Within r2SCAN+rVV10, Fe<sub>5</sub>Ir in #12 is found to have a density of states within about 0.2 eV of the Fermi level of 0.510 states/eV per atom, a spin polarisation near the Fermi level of -19.87 % and a largest spin moment on one atom of 2.950 μB.
Ru<sub>2</sub>GeZn in #123 was studied in r2SCAN+rVV10, where its density of states within about 0.2 eV of the Fermi level equals 0.957 states/eV per atom and its mean Fermi velocity equals 3.838 10⁵ m/s.
BaAuZnIn in #160 was studied in optB88-vdW, where its volume equals 28 Å³ per atom.
Within BLYP, Co<sub>2</sub>FeAl in #123 is found to have a volume of 12 Å³ per atom.
BaSrAg<sub>4</sub>S<sub>4</sub> in #12 was studied in LDA, where its volume equals 22 Å³ per atom.
SnAuAgIn in #131 was studied in SevenNet-0 (machine-learned potential) (remark: doubtful: it relaxed to a cell whose proportions differ from the given one's by over 8%), where its lowest optical phonon at the zone centre (negative if imaginary) equals -44.12 cm⁻¹.
Within r²SCAN, TiMo5 in Cmmm (on the lattice of VMo5) is found to have a mean distance to the nearest neighbour of 2.688 Å and a mean distance from the Ti site to its 8 nearest neighbours of 2.714 Å.
Within r2SCAN+D3(BJ), Y<sub>2</sub>CuZnAs<sub>2</sub>O<sub>2</sub> in #115 is found to have a density of states within about 0.2 eV of the Fermi level of 0.182 states/eV per atom.
Within r²SCAN, Hf<sub>2</sub>CAs in #194 is found to have a formation energy of -1.1 eV per atom.
Within DD-RSH-CAM, Ag3SO4F in P-43m (-2% uniaxial strain along [110]) is found to have a calculated smallest direct gap of 5.995 eV.
HfAgCu4 in F-43m was studied in r2SCAN+SOC, where its calculated band gap equals 0.0 eV.
RhNiAg<sub>4</sub> in #47 was studied in HSE06, where its magnetic moment equals 0.3 μB per atom.